DFT results

At the rev-vdW-DF2 level, CHNH* on Cu(111) shows a d(C_ads–Cu_surf), shortest of 1.95 Å, a d(N_ads–Cu_surf), shortest of 1.98 Å, a length of the C–H bond in the adsorbed state of 1.10 Å, a length of the C–N bond in the adsorbed state of 1.31 Å and a length of the N–H bond in the adsorbed state of 1.03 Å.